compound; case; functional; remark; E_seg relative to the most stable site in bulk Cu, averaged per solute atom (negative if bound) [eV]
fcc Cu asymmetric 52.2° Σ75 GB (3 -4 0)/(2 -11 10) with F segregation; lowest-energy configuration from the search, coverage 2.09 nm⁻²; r²SCAN; not checked against measurements; -1.36